Simulation summary

the reaction Al(CH3CH(CH2)CH3)2I* → Al(CH3CH(CH2)CH3)2* + I* on Al-terminated Al3Ti(110) | r2SCAN+rVV10//rev-vdW-DF2 (remark: the same calculation in rev-vdW-DF2 missed its lab check; no saddle, as the path falls straight to the products; further bonds break past the saddle; the top lies below the separated reactants or products) | maximum energy along the proposed reaction path, relative to the adsorbed reactant: -0.02 eV
Y2O3(111) (bixbyite, hydroxylated, bridging OH: 3.1 nm⁻²), surface O atom (bonded to 3 Y, and to Mo of the adsorbate; 0.5 Å below the adsorbate-free surface's top heavy atom) beside reacted MoO2Cl2 (split into ClMoO2 (on O and Y) and Cl (on Y)), adsorbed at an areal density of 0.52/nm² | HSE06 ΔSCF on r2SCAN+rVV10 geometries (remark: its lab check passed, but had no case like this; other products may be lower) | binding energy E_b of the oxygen 1s level with respect to the vacuum level of the surface without adsorbates (calibrated to one measured line): 533.68 eV | O 1s chemical shift referenced to the substrate's own O 1s line: 0.87 eV
gaseous Sc(NMe2)3, name: tris(dimethylamido)scandium | G0W0@ωB97X-D3(BJ)//ωB97X-D3(BJ) (remark: not checked against measurements) | negative of the energy of occupied level 7 relative to vacuum, counted from the highest, degenerate levels grouped: 13.5 eV | negative of the energy of occupied level 8 relative to vacuum, counted from the highest, degenerate levels grouped: 14.6 eV | negative of the energy of occupied level 9 relative to vacuum, counted from the highest, degenerate levels grouped: 15.1 eV | negative of the energy of occupied level 10 relative to vacuum, counted from the highest, degenerate levels grouped: 15.7 eV | negative of the energy of occupied level 11 relative to vacuum, counted from the highest, degenerate levels grouped: 19.5 eV | negative of the energy of occupied level 12 relative to vacuum, counted from the highest, degenerate levels grouped: 22.5 eV
gas-phase dissociative ionization e⁻ + Sb(NEtMe)2(OH) → Sb(NEtMe)2 + OH⁺ + 2 e⁻ | B2GP-PLYP-D3(BJ)//ωB97X-D3(BJ) (remark: not checked against measurements) | thermochemical onset at 0 K: 16.58 eV
clean GaAs(111)A-2×2, reaction AsH2C(CH3)3(g) → AsHC(CH3)3* + H* (dissociative adsorption; AsHC(CH3)3 goes to the Ga atom and H to the As atom) at two bonded surface atoms (bare Ga and bare As), 1.66 nm² cell | transition-state theory on HSE06-D3(BJ)//r2SCAN+rVV10 (remark: r2SCAN+rVV10 missed its lab check on barriers) | log10 k (s⁻¹) for barrier crossing from the adsorbed state, 400 °C: 4.4 | log10 k (s⁻¹) for barrier crossing from the adsorbed state, 550 °C: 5.9 | log10 k (s⁻¹) for barrier crossing from the adsorbed state, 700 °C: 7.0
a-GaZnO (Ga:Zn = 2:1), Ga atom (bonded to 4 O; 3.72 Å from the defect) at an O vacancy (charge +2; the missing O was bonded to 2 Ga and 1 Zn; nearest metals Ga at 1.9 Å, Ga at 2.0 Å, Zn at 2.0 Å, Zn at 3.2 Å and Ga at 3.3 Å) | r2SCAN (remark: not checked against measurements; a learned potential made the glass; includes a lasting rearrangement of the glass; without the cell's charged background, about 0.2 eV higher per unit of positive charge; with the core hole its sign may differ) | initial-state contribution to the Ga 1s binding energy shift from the average over Ga atoms in the defect-free film: -0.27 eV | ΔE_B(Ga 1s, initial state) with respect to the same site in the defect-free cell: -0.07 eV
Re_2 on bare Si(100)-p(2×2) with tilted (buckled) dimers, putative ground state, reactive adsorption included | rev-vdW-DF2 (remark: the same calculation in r2SCAN+rVV10 missed its lab check; an atom lies within the surface; the lowest form lies wholly beneath the top layer; another search's cluster is lower in this method; it reacts with the surface, and a lower structure may well be missing) | binding energy per atom relative to isolated adatoms (positive = bound): -0.98 eV | ΔE per atom relative to bulk metal: 1.35 eV | binding energy per atom relative to free atoms (positive = bound): 6.73 eV
amorphous SiO2 with a surface OH density of 4.1 nm⁻², reaction O-H* + O-P(NMe2)2* → (O)2P(NMe2)* + HNMe2 (later ligand exchange; following O-H* + P(NMe2)3 → O-P(NMe2)2* + HNMe2; the grafted P is bonded to one O of the surface), simulation box cross-sectional area: 1.45 nm2 | RPBE//r2SCAN+rVV10 (remark: not checked against measurements; one patch of a glass that a learned potential made) | reaction energy to the separated products: -0.13 eV | ΔE_r to the adsorbed state, before desorption: -0.34 eV | desorption energy E_des of the gaseous product: 0.21 eV
CH3CHC* dissociation to CH2CHC* + H* at the (100) surface of rhodium | RPBE//rev-vdW-DF2 | energy barrier for the surface reaction from the adsorbed initial state: 0.71 eV
6-atom Pd cluster on the bare RuAl(110) surface, most stable configuration found, no reaction with the surface | r2SCAN+rVV10 (remark: this method missed its lab check; the program warned about an electronic state; the slab's magnetism may be an artefact; this method wrongly makes the bulk metal magnetic) | ΔE per atom relative to bulk metal: -0.03 eV
amorphous In-Ga oxide (In:Ga = 2:1), In atom (bonded to 5 O; to 6 O without the defect; 2.53 Å from the defect) at an O vacancy (charge +2; the missing O was bonded to 2 In and 1 Ga; nearest metals Ga at 1.9 Å, In at 2.5 Å, In at 2.8 Å, In at 3.2 Å and In at 3.6 Å) | LAK on r2SCAN geometries (remark: such values missed their lab check, which had only other elements; a learned potential made the glass; includes a lasting rearrangement of the glass) | nuclear quadrupole interaction constant C_Q(¹¹⁵In): -296 MHz
4H-SiC, pair made of a B atom occupying a C lattice site and a Ga atom occupying a Si lattice site (BC–GaSi), 4H polytype, 0 charge state, at the C site with 4 Si neighbors at 1.89 Å and the Si site with 4 C neighbors at 1.89–1.90 Å | r2SCAN (remark: such values missed their lab check) | mean C 1s BE shift vs. defect-free bulk in the initial-state approximation (2 atoms 2.5 Å from the defect centre, lower-valued of 2 groups at this distance): -0.07 eV | initial-state chemical shift of the carbon 1s binding energy, referenced to the perfect lattice, for the atom with the higher value of 2 distinct kinds lying 2.5 Å from the centre of the defect: 0.03 eV | mean C 1s BE shift vs. defect-free bulk in the initial-state approximation (2 atoms 3.9 Å from the defect centre, lower-valued of 2 groups at this distance): 0.17 eV | initial-state chemical shift of the carbon 1s binding energy, referenced to the perfect lattice, for the atom with the higher value of 2 distinct kinds lying 3.9 Å from the centre of the defect: 0.32 eV | C 1s XPS binding energy shift from the pristine host (initial-state approximation, one atom 5.5 Å away from the defect center): 0.13 eV
SiH2SiH2 on Mo3Si(110) with Si termination and an O precoverage of 5.9 per nm², slab area 1.35 × 10⁻¹⁴ cm² per cell | rev-vdW-DF2 (remark: an adsorbate has partly split) | adsorbate net charge from Bader charge analysis: -0.10 e | work function change upon adsorption, ΔΦ: -0.23 eV | highest harmonic wavenumber of the adsorbate: 2156 cm-1
an O vacancy near the interface of SiO2 on Si(110), 0.1 Å into the Si from interface 1, total charge 0, reaction: Si-Si + H2 → Si-H + H-Si | r2SCAN+rVV10 (remark: one path at one site in one model; not checked against measurements) | energy change from the isolated neutral site and gaseous H2 to the initial state: -0.06 eV | energy at the top of the minimum-energy path relative to the unreacted neutral site and isolated H2: 2.13 eV | E_FS − E(site⁰) − E(H2, gas): -0.25 eV
NaCl-type MgO–BeO superlattice with (110) orientation, 7 and 1 cation planes in turn, stress-free, space group Pm, pseudocubic axes a ≤ b | r2SCAN+rVV10 (remark: this method missed its lab check) | ratio of the soft-mode dielectric strength to the ionic permittivity along a: 0.12 | proportion of the ionic dielectric response along b arising from the soft phonon: 0.12
perovskite BaZrO3 with 1 Y for Zr and 1 interstitial H in 8 formula units, lowest arrangement found, stress-free, space group P1, pseudocubic axes a ≤ b ≤ c, single domain at 0 K and fixed strain | PBEsol (remark: the same calculation in r2SCAN+rVV10 missed its lab check; the cell is polar, so this may be a frozen ferroelectric's response) | smallest principal static dielectric constant ε_s,min: 42.7 | median eigenvalue of the static permittivity tensor ε_s: 49.3 | static dielectric constant ε_s (largest principal component): 62.2